ordered AlP₀.₄Sb₀.₆ (C2)
functional: rMGGAC
remark: doubtful
conduction-band effective mass: 0.35 m₀

Sn₂AlNbO₆ (Pmm2)
functional: DFT (PBEsol)
remark: doubtful: it relaxed to a cell whose proportions differ from the given one's by over 8%
conduction-band effective mass: 0.91 m₀

K₂BaMoWO₈ (R3m)
functional: DFT (PBEsol)
remark: doubtful
conduction-band effective mass: 4.30 m₀

CsRbSn₂O₃ (R3̄m)
functional: r²SCAN-L
conduction-band effective mass: 0.33 m₀

ordered AuSeBr₀.₂₅Cl₀.₇₅ (P1)
functional: r²SCAN+D3(BJ)
conduction-band effective mass: 0.30 m₀

MoSeTe (Pm)
functional: optB88-vdW
remark: doubtful
conduction-band effective mass: 0.78 m₀

ordered Rb₁.₂₅Li₀.₇₅O (P4̄3m)
functional: MGGAC
conduction-band effective mass: 0.47 m₀

ZrSn₂S₅Se (Cm)
functional: SCAN+rVV10
conduction-band effective mass: 0.91 m₀

ordered Cd₀.₇₅Zn₀.₂₅Te₀.₅S₀.₅ (Pmm2)
functional: rSCAN
conduction-band effective mass: 0.11 m₀

Li₂ZnSiSe₂S₂ (C2)
functional: DFT (PBEsol)
conduction-band effective mass: 0.52 m₀

YAgOTe (R-3m)
functional: r2SCAN meta-GGA
conduction-band effective mass: 0.32 m₀

Ca₂Sb₂O₇ (calcium pyroantimonate) (P1̄)
functional: mTASK
conduction-band effective mass: 0.54 m₀